Calculations on the Si_2Ge≡Ge• dangling bond with added Cl, near the SiO2/relaxed Si0.25Ge0.75(001) interface (d_int = 0.9 Å (in Si0.25Ge0.75, from interface #1)) with r²SCAN (remark: one site in one model; shallow levels aren't counted; a lower structure may be missing) yield a sole stable charge state within the Si0.25Ge0.75 band gap of 0.00 e.